| crystal | space group | system | functional | remark | result |
|---|---|---|---|---|---|
| FrRb2Au3 | P4/mmm, tetragonal | neutral Fr vacancy (V_Fr), 24 atoms per supercell | HSE | - | calculated largest gap near E_F 0.244 eV; calculated energy gap between occupied and unoccupied states 0.000 eV |
| Zr4InN3 | P6_3/mmc, hexagonal | neutral N vacancy (V_N) (site 1 of 2), 48 atoms per supercell | LDA | - | DOS within ~0.4 eV of E_F 0.334 states/eV per atom |
| PdCrO4 (100) | Cmmm, orthorhombic | t_film = 9.4 Å | GGA-PBEsol | - | workfunction 6.87 eV |
| ordered Hf0.75Zr0.25O2 | I-42m, tetragonal | Bi incorporated on the Zr sublattice (Bi_Zr), sublattice concentration 1/5 | HSE | doubtful: it includes the strain energy of another functional's geometry | substitution energy 9.13 eV |
| LiUN2 | I4_1/amd, tetragonal | - | HSE | - | maximum site-projected spin moment 1.064 μ_B |
| Mg2V2O7 | C2/m, monoclinic | neutral O vacancy (Vac_O) (2-fold site), 33 atoms per supercell | r²SCAN | - | cell spin magnetic moment 2 μ_B; maximum site-projected spin moment 0.658 μ_B |
| LuGaO3 | R-3c, rhombohedral | - | MACE-MPA-0 (machine-learned potential) | - | volume 11.0 Å^3/atom |
| LaTeSe2O (101) | P4/nmm, tetragonal | t_film = 7.9 Å | r2SCAN-L | doubtful: it includes the strain energy of another functional's geometry | surface energy per unit area 0.60 J m⁻² |
| Mg2Mo3O8 | P63mc | V substituting for Mo, 1 in 6 | GGA-PBEsol | - | spin polarization near the Fermi level -5.50 %; cell spin magnetic moment 0.955 μ_B; maximum site-projected spin moment 0.431 μ_B |
| Cu3Au-type PtCu3 | - | Mo incorporated on the Pt sublattice (Mo_Pt), sublattice concentration 1/8 | LDA | - | DOS within ~0.4 eV of E_F 0.517 states/eV per atom |
| Ca6Pd2Ge (10-10) | P-62m, hexagonal | t_film = 13.4 Å | MACE-MPA-0 (machine-learned potential) | - | surface energy per unit area 0.44 J m⁻² |
| IrRh2Ni2Al5 | R3m, rhombohedral | - | r²SCAN | - | unit cell dimension a 4.159 angstrom; unit-cell edge length c 25.56 angstrom; ρ 8.462 g cm⁻³; ⟨d_NN⟩ 2.510 angstrom; minimum nearest-neighbour distance 2.482 angstrom |
| SnGe4C (100) | I-4m2, tetragonal | 7.6 Å layer with hydrogen surface passivation | PBEsol+D3(BJ) | - | workfunction 4.03 eV |
| WAl4 | P1, triclinic | - | r²SCAN | - | unit cell dimension a 5.201 angstrom; b 5.242 angstrom; unit-cell edge length c 9.224 angstrom |
| In5N4P | Cm, monoclinic | O incorporated on the N sublattice (O_N) (site 4 of 4), sublattice concentration 1/12 | r2SCAN+SOC | - | DOS within ~0.4 eV of E_F 0.092 states/eV per atom |
| ZrSnS2Se2 | C2/m, monoclinic | Te incorporated on the Se sublattice (Te_Se) (next to 1 Sn and 2 Zr), sublattice concentration 1/8 | HSE06+D3(BJ) | - | substitution energy 0.78 eV |
| Au5Ag4 | I4/mmm, tetragonal | neutral Ag vacancy (V_Ag), 27-atom cell, Au-rich growth conditions | r²SCAN | - | ΔE_f 0.51 eV |
| HgZn2S2Se (11-20) | R3m, rhombohedral | t_film = 3.9 Å | HSE | - | calculated smallest valence-to-conduction band gap at the same k-point 3.243 eV |
| Y4Ag | I4/m, tetragonal | Pb incorporated on the Ag sublattice (Pb_Ag), sublattice concentration 1/5 | rev-vdW-DF2 | - | DOS within ~0.4 eV of E_F 1.376 states/eV per atom |
| YRu4P2 | P42/mnm | - | r2SCAN-L | - | DOS within ~0.4 eV of E_F 0.768 states/eV per atom |
| V4W5 (110) | I4/mmm, tetragonal | t_film = 13.0 Å | HSE | - | DOS within ~0.2 eV of E_F 0.656 states/eV per atom |
| BeHgS2 | R3m | (11-20) surface, 3.7 Å film | MACE-MPA-0 (machine-learned potential) | - | surface energy per unit area 0.09 J m⁻² |
| MgCdSeTe | Cc, monoclinic | - | PET-MAD-S 1.6 (machine-learned potential) | - | arithmetic mean of the Voigt and Reuss shear moduli 15.25 GPa; Young's modulus (Voigt–Reuss–Hill average) 40.77 GPa; Poisson's ratio (Voigt–Reuss–Hill average) 0.337; longitudinal sound velocity v_l (polycrystalline) 3.658 km/s; transverse wave speed c_T in a polycrystalline solid 1.815 km/s; elastic Debye temperature θ_D 193.5 K |
| Ta5Nb2 | I4/mmm, tetragonal | - | r²SCAN | - | volume 18.0 Å^3/atom |